DFT results

SiCl2CH3* dissociation to CH3* + SiCl2* on Si-terminated WSi2(112) (tetragonal phase) was studied in harmonic transition-state theory on r2SCAN+rVV10//rev-vdW-DF2 (remark: the same calculation in rev-vdW-DF2 missed its lab check on barriers; only an estimate, as no saddle converged), where its lg(k_fwd/s⁻¹) at 200 °C equals 1.3, its lg(k_fwd/s⁻¹) at 300 °C equals 3.2, its lg(k_fwd/s⁻¹) at 400 °C equals 4.5 and its log10 of the site-normalized backward rate constant in s⁻¹ at unit coverages, 300 °C equals 0.6.